{"compound": "monoclinic ZrO2", "space_group": "P21/c, #14", "system": "Hf–Nb defect pair (HfZr–NbZr), charge -1, spin 1, about C1 symmetry, nucleus: Nb with 7 O at 2.11 to 2.28 Å, part of the defect and with the most spin", "method": "DD-PBE0 on HSE06 geometries", "remark": "not checked against measurements; the sign means little, as η is near 1", "quadrupole coupling eQVzz/h of ⁹³Nb [MHz]": 41.9}
{"compound": "pristine β-Si3N4(0001)", "system": "surface N atom (bonded to 2 Si, and to Ga of the adsorbate; 0.2 Å below the adsorbate-free surface's top heavy atom) beside intact adsorbed GaEt3, adsorbed at a surface density of 0.67 × 10¹⁴ per cm²", "method": "HSE06 ΔSCF on r²SCAN+rVV10 geometries", "remark": "its lab check passed, but had no case like this; the surface is metastable, as it has a lower form; partly dissociated, with a bond stretched by over 18%; at best metastable, as a reacted form is lower", "core-level N 1s binding energy (from the vacuum level of the adsorbate-free surface, calibrated to one measured line) [eV]": 403.01, "core-level N 1s binding-energy shift (relative to the substrate's own line) [eV]": 0.35}